r2SCAN gives monoclinic Ca4SrO5 [C2/m, monoclinic] (+1.6% biaxial strain in the (001) plane) a static dielectric constant of 16.9.

SevenNet-0 (machine-learned potential) gives tetragonal RbClF [I4/mmm, tetragonal] an atomic volume of 26.4 Å³/atom.

HSE06 gives La2GaTe [P4/mmm] a formation energy of -1.17 eV/atom.

PBEsol gives LiCd2GaS4 [I-42m] (on the lattice of LiZn2GaS4) a static dielectric constant of 8.1.

MACE-MPA-0 (machine-learned potential) gives CrB-type CoY a lowest zone-centre optic mode frequency (negative when imaginary) of 104.1 cm^-1.

r2SCAN gives monoclinic Sn2TaZrS8 [C2/m, monoclinic] an average distance from the Ta site to its 6 nearest neighbors of 2.471 Å.

LDA predicts that cubic Au5Lu [F-43m, cubic] has a calculated bandgap energy of 0.00 eV.

vdW-DF-cx predicts that monoclinic HgCN2 [P2_1/c, monoclinic] (+3% biaxial strain in the (010) plane, other dimensions held) has a calculated bandgap energy of 1.97 eV.